Computed values

compound & symmetry & system & method & remark & result \\
\hline
orthorhombic MgSiN2 & Pna21 & -1% biaxial strain in the (010) plane & RPBE & - & hole mass (harmonic mean over directions) 1.429 m_e \\
ScCu$_2$InO$_4$ & P312 & - & GGA-PBEsol & - & hole mass (harmonic mean over directions) 2.610 m_e \\
ZrSi$_3$O$_8$ & P-4m2 & -3% biaxial strain parallel to (001) & GGA-PBEsol & doubtful & hole mass (harmonic mean over directions) 1.788 m_e \\
SnGe$_3$S$_2$Se$_2$ & Pm & ε_[010] = -1.2%, uniaxial & rev-vdW-DF2 & - & hole mass (harmonic mean over directions) 0.395 m_e; energy relative to the unstrained cell 0.575 meV/atom; uniaxial stress, positive in tension -0.639 GPa \\